DFT results

bare m-HfO2(001) surface, surface Hf atom (bonded to 4 O, and to N of the adsorbate; 0.6 Å below the adsorbate-free surface's top heavy atom) beside intact adsorbed SiMe3(NMe2), coverage 0.95 per nm²
functional: r²SCAN on r²SCAN+rVV10 geometries
remark: the surface is metastable, as it has a lower form; a bond of the surface opens
Bader charge of Hf (ground state): 2.58 e
Bader charge of Hf (with the core hole, counting its charge): 2.68 e